According to PET-OMAD-S (machine-learned potential), an As atom occupying a Ge lattice site (site 1 of 3) in Ge₄La₂Ni₃Pt in C222, orthorhombic (1/12 substitution) has a substitution energy E_sub of -0.26 eV.
At the hybrid DFT (HSE06) level, F₆NiSr in R3̄m, rhombohedral shows a formation energy of -2.58 eV atom⁻¹.